Simulation summary

At the one-shot HSE06 on r²SCAN+rVV10 orbitals and geometries level, an unsupported 6-cation-layer (100) slab cleaved from ferroelectric o-HfO2 (Pca21) (top and bottom surfaces each with 2 adsorbed NH3 per 25 Å² cell, polar direction c) (remark: not checked against measurements; the bare film is only metastable; it may have no barrier to the lower form; sensitive to the arrangement of H; only metastable) shows a change in ionisation energy from the bare film (from the bulk band edge, mean of both faces) of -3.78 eV. According to r²SCAN+rVV10, a free-standing HfO2 slab (parent phase: monoclinic P21/c, orientation: (-111), cation layers: 6) (unpassivated, 44 Å² cell containing 1 Mg_Hf and 1 oxygen vacancy, dopants in the second cation layer from the surface) (remark: not checked against measurements; includes a move of the O vacancy to the surface) has a solution energy (taking up rock-salt MgO and giving off monoclinic HfO2) of 1.430 eV per Mg and a change on doping in the vacuum-level step (face near the dopants minus far face) of -0.76 eV. According to r²SCAN molecular dynamics, the recoil ejection of ZrF from the surface of m-ZrO2(-111) (bare, then O exchanged for 2 F, 10.5/nm²) (single trajectory, E_recoil = 19.78 eV, ZrF with its bridging ligands kicked collectively along the outward normal, 3 Zr–O + 4 Zr–F + 1 F–Zr bonds to the surface, Zr depth 4.33 Å below the top atom, cell area 1.33 nm², 0 K, leaving fragment = kicked atoms + ligands still attached − any lost) (remark: may be off, as the trajectory didn't conserve energy well) has a kinetic energy of the departing fragment along the normal (at 278.82 fs) of 0.84 eV. According to HSE06-D3(BJ)//r²SCAN+rVV10, the reaction F* + H* → HF(g) (recombinative desorption) at two neighbouring top atoms (Ge-F and Ge-H) on otherwise hydrogen-terminated Si(111) surface (cell cross-section 1.15 nm² parallel to the surface) (remark: not checked against measurements; a state with two lone dangling bonds may have a lower, spin-polarized form) has a reaction energy (to the separated products) of 2.00 eV, a reaction energy (to the adsorbed products, before desorption) of 1.65 eV and a desorption energy of the gaseous product of 0.35 eV. At the DD-PBE0 on HSE06 geometries level, Ni_{Al} in aluminum nitride (charge 0, spin 3/2, about C3v symmetry, nucleus: Ni with 4 N at 1.93 to 1.95 Å, part of the defect and with the most spin) shows a net spin on the atom (in its Voronoi cell) of 1.967 electrons. At the PBEsol on HSE06 geometries level, the (Au_{Si}–Sn_{Si}) defect complex in silicon (charge +1, spin 1, about C3v symmetry, nucleus: Si with 4 Si at 2.35 to 2.36 Å, 5.94 Å from the atom with the most spin, mean of 6 alike) (remark: the ground state is unsure) shows a net spin on the atom (in its Voronoi cell) of 0.030 electrons. According to r²SCAN+rVV10//rev-vdW-DF2, HCO adsorbed on Ru(0001) precovered with 2.9 PF3 per nm² (1.02 nm² cell) (remark: the same calculation in rev-vdW-DF2 missed its lab check on clean surfaces) has a formation energy (against CH4(g), H2O(g) and H2(g)) of 1.24 eV. According to DFT-r2SCAN, a germanium dangling bond back-bonded to three germanium atoms near the interface of GeO2 with Ge(001) (1.5 Å into the Ge from interface 2, total charge 0, reaction: Ge-H + H2O → Ge-OH + H2) (remark: one path at one site in one model; the products have a lower arrangement; only H's modes are counted; not checked against measurements) has a zero-point correction to the forward barrier (with hydrogen) of -0.175 eV, a zero-point correction to the forward barrier (with deuterium) of -0.124 eV, a zero-point correction to the reverse barrier (with hydrogen) of -0.028 eV, a zero-point correction to the reverse barrier (with deuterium) of -0.020 eV, a zero-point correction to the reaction energy (with hydrogen) of -0.146 eV and a zero-point correction to the reaction energy (with deuterium) of -0.104 eV. According to r²SCAN+rVV10, the removal of one surface atom as AlCl3(g) on initially bare amorphous Al2O3, after adsorbing 5.4 HCl per nm² (1.11 nm² cell) (remark: not checked against measurements; a rebuilt layer, which a real surface needn't reach; an upper bound; one patch of a glass that a learned potential made) has a removal energy (at the easiest site found, with any ligands taken from the surface) of 3.99 eV. According to DFT-r2SCAN, Si:Be (Fd-3m, [Be] = 3.9×10²⁰ cm⁻³, 0.781% of Si sites) (periodic dopants in charge state q = 0, undoped lattice parameters from r2SCAN, w/o SOC) (remark: not checked against measurements) has a Fermi level below the valence band edge (undoped host with as many holes in rigid bands) of 0.257 eV and a density of states at the Fermi level (undoped host with as many holes in rigid bands) of 4.7e+21 per eV per cm³. According to r²SCAN+rVV10, the band of the O-H stretch of OH bonded to Si (one mode per cell) at the reacting site after the step O-HfCl3* + tBuOH → O-HfCl2(OtBu)* + HCl (earlier: HfCl4 binds at O-H and loses Cl as HCl) on α-cristobalite SiO2(101) surface with 4.9 single silanol groups per nm² (cell covering 1.6 square nanometres) (remark: such values missed their lab check in r2SCAN+rVV10; the product may have lower forms) has a harmonic wavenumber of 3814 cm-1, an anharmonic wavenumber (Morse estimate) of 3626 cm-1 and a harmonic wavenumber with D in place of H of 2778 cm-1. At the DFT-HSE06 level, cubic Mg2Pd (space group Fd-3m, #227) (geometry optimized at the r²SCAN level) shows a mean Fermi velocity of 7.28 ×10⁵ m/s.